DFT (PBEsol) run on GaAlB2P4 (Amm2), on the lattice of GaAlB2As4 (remark: without LO-TO splitting) finished: highest zone-center phonon frequency = 593 cm-1
DFT (PBEsol) run on PdTa8 (#139), at 3 GPa (remark: without LO-TO splitting) finished: highest zone-center phonon frequency = 180 cm-1